Simulation summary

Calculations on a C vacancy near the interface of SiO2 on 4H-SiC(1-100) (2.0 Å into the 4H-SiC from interface 1, at a site bonded to 4 Si) with HSE06 (remark: one site in one model; the defect moves or rebonds away from this site; this method missed its lab check) yield a disproportionation energy U_eff for 2 D^q → D^(q+1) + D^(q−1), q = 0 of 0.91 eV.